Computed values

When gaseous Co(CO)(PF3) (name: carbonyl(trifluorophosphine)cobalt) is calculated with ωB97M-V//ωB97X-D3(BJ) (remark: not checked against measurements; a ground state's spin is unsure; spin-contaminated), the adiabatic EA is 0.88 eV.
When monoclinic (P21/c) HfO2 with Al on 6.25% of the cation sites and compensating vacancies on 1.56% of the O sites (clamped to the polar phase's (001) plane at 0% biaxial strain, in its own lowest orientation, one quasi-random Hf30Al2O63 cell) is calculated with r²SCAN+rVV10, the effective number of nearest neighbors of Al is 5.2, the mean bond distance of Al to its bonded neighbours is 1.927 Å, the effective number of nearest neighbors of Hf is 6.6, the mean bond distance of Hf to its bonded neighbours is 2.118 Å, the effective number of nearest neighbors of O is 3.3 and the mean bond distance of O to its bonded neighbours is 2.106 Å.